Calculated properties

rev-vdW-DF2 gives TiMoS4 [P-6m2, #187] (P = 0.5 GPa) an electronic density of states at the Fermi level N(E_F) of 0.223 states/eV per atom. r2SCAN+rVV10 gives InS [P6_3/mmc, #194] (wurtzite input cell) an electronic density of states at the Fermi level N(E_F) of 0.506 states/eV per atom, an average band velocity magnitude at E_F of 5.692 10⁵ m/s and a total energy with respect to the P63/mmc structure of 270.9 meV per atom. PBEsol gives BaCaNb2O6 [P4/mmm] an electronic density of states at the Fermi level N(E_F) of 0.265 states/eV per atom. revPBE gives KLaRuO4 [I4mm, #107] ((001) in-plane biaxial strain of +4.5%, no out-of-plane cell relaxation) an electronic density of states at the Fermi level N(E_F) of 0.968 states/eV per atom, a total energy per atom referenced to zero strain of 46.40 meV per atom and an average in-plane normal stress (+ tensile, − compressive) of 9.824 GPa. LDA gives 1T-TiSSe an electronic density of states at the Fermi level N(E_F) of 0.242 states/eV per atom and an average band velocity magnitude at E_F of 3.041 10⁵ m/s. PBE+U predicts that ErVC2 [R-3m, #166] (at the lattice parameters of ErNbC2) has an electronic density of states at the Fermi level N(E_F) of 0.272 states/eV per atom, an average band velocity magnitude at E_F of 4.307 10⁵ m/s, a spin polarization near the Fermi level of -1.42 % and a maximum atom-resolved spin moment of 2.989 Bohr magnetons. AM05 predicts that C54 NbSi2 has an electronic density of states at the Fermi level N(E_F) of 0.325 states/eV per atom. AM05 gives Cu [Fm-3m, #225] an electronic density of states at the Fermi level N(E_F) of 0.286 states/eV per atom, an average band velocity magnitude at E_F of 11.35 10⁵ m/s, an elastic tensor component C11 of 215.3 GPa and an elastic tensor component C12 of 155.3 GPa. Experiment gives it a C11 of 168 GPa (single crystal, 300 K) and a C12 of 122 GPa (cubic, single crystal, 298 K, adiabatic). PBEsol gives CoNiGeSi [P21] an electronic density of states at the Fermi level N(E_F) of 0.460 states/eV per atom. PBEsol gives NbC [Fm-3m, #225] (at the lattice parameters of ZrC) an electronic density of states at the Fermi level N(E_F) of 0.436 states/eV per atom and an average band velocity magnitude at E_F of 7.163 10⁵ m/s. PBE+SOC gives Mg7La [P4/mmm, #123] (biaxially strained by -2% in the (001) plane) (remark: doubtful) an electronic density of states at the Fermi level N(E_F) of 0.541 states/eV per atom. revTPSS predicts that CdGeS2 [I4/mcm, #140] (biaxially strained by +2.4% in the (001) plane) has an electronic density of states at the Fermi level N(E_F) of 0.357 states/eV per atom.